Computed values

* crystalline MoTc/a-HfO$_{2}$ gate stack, with 7 O/nm² at the interface: r²SCAN (remark: a learned potential made the glass; this method failed its lab check) effective work function (EWF) 4.719 eV
* crystalline NbTiC$_{2}$/a-ZrO$_{2}$ gate stack: r²SCAN (remark: a learned potential made the glass; this method failed its lab check) effective work function (EWF) 4.015 eV
* crystalline CuRu/a-HfSiO$_{4}$ gate stack, with 7 O/nm² at the interface: r²SCAN (remark: a learned potential made the glass; this method failed its lab check) effective work function (EWF) 5.846 eV
* largely disordered RuTl/a-HfO$_{2}$ gate stack, with 2 O/nm² at the interface: r²SCAN (remark: a learned potential made the glass; this method failed its lab check) effective work function (EWF) 4.658 eV
* largely disordered Sr$_{3}$Cd/a-Al$_{2}$O$_{3}$ gate stack: r²SCAN (remark: a learned potential made the glass; this method failed its lab check) effective work function (EWF) 3.005 eV
* crystalline MoC/a-HfSiO$_{4}$ gate stack, with 4.5 O/nm² at the interface: r²SCAN (remark: a learned potential made the glass; this method failed its lab check) effective work function (EWF) 4.568 eV
* HfIr/a-HfO$_{2}$ gate stack: r²SCAN (remark: a learned potential made the glass; this method failed a lab check: effective work function on HfO₂) effective work function (EWF) 3.795 eV
* Rh$_{3}$W/a-HfO$_{2}$ gate stack: r²SCAN (remark: a learned potential made the glass; this method failed a lab check: effective work function on HfO₂) effective work function (EWF) 4.441 eV
* Sn$_{3}$Y/a-ZrO$_{2}$ gate stack: r²SCAN (remark: a learned potential made the glass; this method failed a lab check: effective work function on HfO₂) effective work function (EWF) 3.758 eV
* crystalline MoTaC$_{2}$/a-HfO$_{2}$ gate stack: r²SCAN (remark: a learned potential made the glass; this method failed its lab check) effective work function (EWF) 4.101 eV
* Al$_{3}$Pt/a-Al$_{2}$O$_{3}$ gate stack: r²SCAN (remark: a learned potential made the glass; this method failed a lab check: effective work function on HfO₂) effective work function (EWF) 3.683 eV
* crystalline Mo3ScN4 on amorphous Al2O3: r²SCAN (remark: a learned potential made the glass; this method failed its lab check) effective work function (EWF) 3.521 eV
* crystalline Mo/a-ZrO$_{2}$ gate stack: r²SCAN (remark: a learned potential made the glass; this method failed its lab check) effective work function (EWF) 3.974 eV
* crystalline TaTiN$_{2}$/a-Al$_{2}$O$_{3}$ gate stack, with 2 O/nm² at the interface: r²SCAN (remark: a learned potential made the glass; this method failed its lab check) effective work function (EWF) 3.787 eV
* crystalline Ti$_{3}$Pt/a-Al$_{2}$O$_{3}$ gate stack, with 2 O/nm² at the interface: r²SCAN (remark: a learned potential made the glass; this method failed its lab check) effective work function (EWF) 3.806 eV
* BaCo/a-ZrO$_{2}$ gate stack: r²SCAN (remark: a learned potential made the glass; this method failed a lab check: effective work function on HfO₂) effective work function (EWF) 3.546 eV
* Tc$_{3}$Ti/a-ZrO$_{2}$ gate stack: r²SCAN (remark: a learned potential made the glass; this method failed a lab check: effective work function on HfO₂) effective work function (EWF) 4.080 eV
* Fe3Bi on amorphous Al2O3: r²SCAN (remark: a learned potential made the glass; this method failed a lab check: effective work function on HfO₂) effective work function (EWF) 4.418 eV
* Ta$_{3}$Zr/a-ZrO$_{2}$ gate stack: r²SCAN (remark: a learned potential made the glass; this method failed a lab check: effective work function on HfO₂) effective work function (EWF) 3.855 eV
* crystalline Ti$_{3}$NbN$_{4}$/a-Al$_{2}$O$_{3}$ gate stack, with 4.5 O/nm² at the interface: r²SCAN (remark: a learned potential made the glass; this method failed its lab check) effective work function (EWF) 5.338 eV
* largely disordered AlCd/a-Al$_{2}$O$_{3}$ gate stack, with 2 O/nm² at the interface: r²SCAN (remark: a learned potential made the glass; this method failed its lab check) effective work function (EWF) 3.793 eV
* crystalline Mo$_{3}$WN$_{4}$/a-ZrO$_{2}$ gate stack, with 7 O/nm² at the interface: r²SCAN (remark: a learned potential made the glass; this method failed its lab check) effective work function (EWF) 5.214 eV
* crystalline Hf$_{3}$TaN$_{4}$/a-ZrO$_{2}$ gate stack, with 2 O/nm² at the interface: r²SCAN (remark: a learned potential made the glass; this method failed its lab check) effective work function (EWF) 3.638 eV
* crystalline V$_{3}$Pt/a-Al$_{2}$O$_{3}$ gate stack, with 2 O/nm² at the interface: r²SCAN (remark: a learned potential made the glass; this method failed its lab check) effective work function (EWF) 4.017 eV
* CrHf/a-SiO$_{2}$ gate stack: r²SCAN (remark: a learned potential made the glass) effective work function (EWF) 3.653 eV, work function of the metal surface exposed by separating the interface 3.477 eV, work of separation with slabs frozen at the interface geometry 2.622 J m-2
* crystalline Ta3MoN4 on amorphous Al2O3 with 2 O/nm² between them: r²SCAN (remark: a learned potential made the glass; this method failed its lab check) effective work function (EWF) 5.709 eV
* LuNb/a-Al$_{2}$O$_{3}$ gate stack: r²SCAN (remark: a learned potential made the glass; this method failed a lab check: effective work function on HfO₂) effective work function (EWF) 3.472 eV
* crystalline Ti$_{3}$NbN$_{4}$/a-Al$_{2}$O$_{3}$ gate stack: r²SCAN (remark: a learned potential made the glass; this method failed its lab check) effective work function (EWF) 3.495 eV
* largely disordered Al$_{3}$Os/a-HfO$_{2}$ gate stack, with 2 O/nm² at the interface: r²SCAN (remark: a learned potential made the glass; this method failed its lab check) effective work function (EWF) 3.679 eV
* largely disordered BaNi/a-HfO$_{2}$ gate stack, with 7 O/nm² at the interface: r²SCAN (remark: a learned potential made the glass; this method failed its lab check) effective work function (EWF) 3.372 eV
* crystalline Rh on amorphous HfO2 with 2 O/nm² between them: r²SCAN (remark: a learned potential made the glass; this method failed its lab check) effective work function (EWF) 5.124 eV
* Ni3Cr on amorphous ZrO2: r²SCAN (remark: a learned potential made the glass; this method failed a lab check: effective work function on HfO₂) effective work function (EWF) 4.398 eV